{"compound": "polar orthorhombic hafnium(IV) oxide", "space_group": "Pca2₁", "system": "complex of a native O interstitial and a native O interstitial, charge -1, spin 1/2, about C1 symmetry, nucleus: Hf with 7 O at 2.05 to 2.24 Å, 2.05 Å from the atom with the most spin", "method": "HSE", "remark": "this charge is never the stable one; the electron may be partly the host's own; the isotropic part lacks core polarization", "principal component of A(¹⁷⁷Hf) with the smallest absolute value [MHz]": -12.1, "hafnium-177 hyperfine interaction tensor eigenvalue with the middle absolute value [MHz]": -12.2, "¹⁷⁷Hf principal hyperfine coupling constant (largest in magnitude) [MHz]": -13.5}